| Crystal | Theory | Remark | Result |
|---|---|---|---|
| gas-phase reaction Nb(N(CH3)2)5 → Nb(CH3NCH2)(N(CH3)2)3 + HN(CH3)2 | r2SCAN+rVV10//PBE0-D3(BJ) | the same calculation in ωB97M-V missed its lab check on main-group barriers | activation enthalpy of an individual reaction step at 298 K 120.5 kJ/mol |
| gas-phase reaction POCl3 + NH3 → POCl2(NH2) + HCl | CCSD(T)//PBE0-D3(BJ) | not checked against measurements; the barrier from the reactants' complex may be much higher | Δ‡H (one step, 298 K, from separated reactants) 106.8 kJ/mol |